Calculations on trigonal WTaSSe₃ (space group P3m1) with rVV10 yield a formation energy from the elements of -0.70 eV per atom.

With r2SCAN+rVV10, we obtain for NiAu2In4 (space group R-3m) an atomic volume of 21.0 A^3/atom.